Computed values

magnesium oxide (space group Fm-3m, cubic), Na–Li complex (NaMg–LiMg), charge state -1, total spin 1/2, point group approx. Cs
functional: DD-PBE0 on HSE06 geometries
remark: HSE06, which gave the structure, may spread the hole too far
total lithium spin population: 0.00 electrons
total magnesium spin population: -0.01 electrons
total sodium spin population: 0.00 electrons
total oxygen spin population: 1.01 electrons